monoclinic GaIn3TeSe2S (space group P2/m, no. 10) by PBEsol+D3(BJ) (remark: doubtful: it includes the strain energy of another functional's geometry) → mixing enthalpy with respect to P2/m Ga4TeSe2S and P2/m In4TeSe2S 23.91 meV per atom